Calculated properties

compound; symmetry; system; theory; result; measured
Ga2AlBN4; Pm; neutral B vacancy, 32-atom cell; PBEsol; largest atomic spin magnetic moment 0.441 Bohr magnetons; -
NbMoSSe3; P3m1, #156; -; PBE+D2; N(E) within ~0.4 eV of EF 0.388 states/eV per atom; -
scheelite-type calcium selenate; -; neutral selenium vacancy, 24-atom supercell, referenced to the pure elements; r2SCAN; defect formation energy 6.58 eV; -
anti-K2NiF4-type Ca4P2O (100) surface; -; film 6.8 angstroms in thickness; r2SCAN; "average nearest-neighbor distance ⟨dNN⟩ 2.508 angstrom; film thickness measured between the outermost atomic centers 4.968 angstrom; min. internuclear distance 2.243 angstrom"; -
ordered Ga0.6Al0.4As0.6Sb0.4 (11-20) surface; R3m, #160; film 8.3 angstroms in thickness; PBE+D3(BJ); computed minimum direct energy gap 1.294 eV; -
AlB3N4; Pm, #6; neutral nitrogen vacancy (site 3 of 4), 32-atom host supercell; rev-vdW-DF2; largest atomic shift in the host crystal 0.690 angstrom; -
ordered Sn0.5Ge0.5; Pmna, #53; -; LDA; N(E) within ~0.2 eV of EF 0.107 states/eV per atom; -
hcp gold (10-10) surface; -; film 5.0 angstroms in thickness; r2SCAN; work function Φ 5.59 eV; Au (Fm-3m): work function 4.9 eV (value at 0 K)